First-principles data

Task: estimate the r²SCAN+rVV10 result for the reaction SiH2Cl* → SiHCl* + H* (decomposition of an adsorbed fragment; the group's H moves to a surface Ge atom that is three or more bonds from its site, and its Si atom bonds to a surface Ge atom that is two bonds from its site) at the two atoms of one dimer (Ge-SiH2Cl and Ge-Cl) on otherwise bare Ge(001)-(2×1) (2.56 nm² slab cell) (remark: a state with two lone dangling bonds may have a lower, spin-polarized form; other bonds change too; the reference surface relaxed to a lower form).
Answer: interatomic distance of the newly created H-Ge bond in the reaction product 1.54 angstrom and interatomic distance of the newly created Si-Ge bond in the reaction product 2.44 angstrom